- Ba2Ga2Al2Se5S3 (space group #1): LDA (remark: doubtful) m_h* (harmonic average over directions) 0.633 m₀
- CsSnTeS2 (space group P1): r²SCAN (remark: doubtful) m_h* (harmonic average over directions) 2.424 m₀
- RaCaSe2 (space group R-3m): r²SCAN (remark: doubtful: two programs disagree under PBEsol) m_h* (harmonic average over directions) 0.467 m₀
- Mg3Ga2O6 (space group R3m): TASK (remark: doubtful) m_h* (harmonic average over directions) 2.970 m₀
- Sr2YAlAg2Se6 (space group #8): r²SCAN (remark: doubtful) m_h* (harmonic average over directions) 0.396 m₀
- Cs2Ag2SeTe (space group P-6m2): SCAN+rVV10 (remark: doubtful: the gap is so narrow that the bands may be inverted) m_h* (harmonic average over directions) 0.140 m₀
- HfTiS4 (space group C2/c): LDA (remark: doubtful: the gap is so narrow that the bands may be inverted) m_h* (harmonic average over directions) 0.587 m₀
- Zn2Cd4Te5Se (space group Cm): GGA-PBEsol m_h* (harmonic average over directions) 0.176 m₀, G_VRH 16.59 GPa, VRH Young's modulus 44.34 GPa, maximum phonon frequency at Γ (simulation cell) 199.6 cm⁻¹, mixing energy relative to Cd6Te5Se and Zn6Te5Se in the Cm structure 6.397 meV atom⁻¹, ν_H 0.336
- Na2In4ICl5 (space group #12): r²SCAN (remark: doubtful) m_h* (harmonic average over directions) 0.845 m₀
- KClF6 (space group #148): GGA-PBEsol m_h* (harmonic average over directions) 3.636 m₀, G_VRH 6.20 GPa, VRH Young's modulus 16.07 GPa, second-order elastic constant C13 7.85 GPa, second-order elastic constant C33 36.77 GPa
- NaSrSb (space group F-43m): rMGGAC (remark: doubtful) m_h* (harmonic average over directions) 3.286 m₀
- PbMg4Te3Se2 (space group #12): GGA-PBEsol (remark: doubtful) m_h* (harmonic average over directions) 0.402 m₀